DFT results

HSE06 on r2SCAN geometries gives the P63mc phase of ZnO incorporating 2.6×10²¹ Ga atoms per cm³ in place of 6.25% of its Zn atoms (periodically doped with neutral impurities, r2SCAN cell parameters from before doping, excluding SOC) (remark: not checked against measurements) an energy shift of the top of the valence band on doping, with the cores of the host atoms lined up of -0.046 eV, a Bloch character retained by the valence band edge of 82 %, a Ga contribution to the valence band maximum of 0.1 %, a CBM shift upon doping, with host-core alignment of -0.450 eV, an unfolded weight at the conduction band edge E_c of 97 % and a Ga character at the bottom of the conduction band of 6.0 %.
LAK on r2SCAN geometries predicts that an O atom (bonded to 1 Ga and 2 Zn at 1.79 to 1.89 Å) in amorphous gallium zinc oxide with an atomic Ga:Zn ratio of 2:1 (pristine structure from quench run 1) (remark: such values missed their lab check; a learned potential made the glass) has a ¹⁷O quadrupole coupling constant (C_Q) of 4.57 MHz.
rev-vdW-DF2//r2SCAN+rVV10 predicts that the reaction GeH4(g) + Cl* → H* + GeH3Cl(g) (exchange with a surface group; the two bonds swap partners) at a surface Si atom on Cl-covered Si(111) (1.15 nm² cell) (remark: not checked against measurements) has a precursor-state adsorption energy before reaction (negative = bound) of -0.14 eV, an energy of the separated products relative to the separated reactants of 0.21 eV, an E_rxn with the gaseous product still adsorbed, relative to the separated reactants of -0.03 eV and an energy needed to release the adsorbed product into the gas phase of 0.25 eV.
r2SCAN+rVV10 predicts that a surface Ru atom (bonded to 6 Al and 4 Ru, and to Ti of the adsorbate; level with the adsorbate-free surface's top heavy atom) beside reacted TiBr4 (split into Br3Ti (on Al and Ru) and Br (on Ru)) on pristine RuAl (110) facet (surface coverage 1.00 nm⁻²) (remark: other products may be lower) has a shortest Ru–Al bond length of 2.60 Å, a maximum bond distance r_max(Ru–Al) of 2.63 Å, a shortest Ru–Ru bond length of 2.90 Å, an upper end of the Ru–Ru bond-length range of 2.97 Å and a Ru(surface)-Ti(adsorbate) bond distance of 2.13 Å.
HSE06-D3(BJ)//r2SCAN+rVV10 gives the etch step (*N)SiF3 + H(g) → *NH + SiF3(g) (H• breaking the last Si-N back bond, from the N side; once the site has reacted with 2 HF) on amorphous Si₃N₄ surface with 4.3 F/nm² and 4.3 NH/nm² (at a site with one Si that starts bonded to F at 1.57, F at 1.58, F at 1.58 and N at 1.67 Å, whose 1.67 Å bond breaks, 1.16 nm² cell) (remark: one patch of a glass that a learned potential made; one site of one small amorphous model; the surface is metastable, as it has a lower form) a calculated initial thin-slab band gap including surface states of 5.08 eV, an E_HOMO − E_vac of the slab before reaction of -6.86 eV, an energy of the lowest unoccupied state of the initial slab, referenced to vacuum of -1.79 eV and a calculated band gap of the thin slab at the transition state, including surface states of 2.77 eV.
ωB97M-V/SMD//B3LYP-D4 with no outer waters predicts that [SbF(OH)₂(H₂O)] in aqueous solution (singlet, see-saw structure) has an energy of the highest occupied molecular orbital of -10.003 eV, a LUMO eigenvalue (state may have diffuse character) of 0.866 eV, an implicit-solvent free energy of solvation of -137.4 kJ/mol and a molecular dipole moment of 11.76 D.
r2SCAN on r2SCAN+rVV10 geometries gives a C atom (in C10H24MoN3; bonded to 3 H and C; one of 6 alike) of reacted Mo(NtBu)2(NMe2)2 (split into C10H24MoN3 (on Mo) and C2H6N (on Mo)) on bare Mo(110) (coverage 0.65 per nm²) (remark: other products may be lower) a Q_Bader of C (ground state) of 0.01 e, a Bader charge on C in the core-hole state, including the charge of the hole of -1.11 e, a screening electrons gained by the adsorbate with the core hole (Bader count, which overstates charge transfer) of 0.57 and a max–min spread in initial-state C 1s chemical shifts among like atoms of 0.30 eV.
r2SCAN on HSE06 geometries gives Fᵢ-Hᵢ in monoclinic ZrO₂ (charge -1, spin 1/2, about C1 symmetry, nucleus: Zr with 7 O at 2.06 to 2.23 Å, 3.42 Å from the atom with the most spin) (remark: this charge is never the stable one) a Voronoi atomic spin population ρ of 0.036 electrons.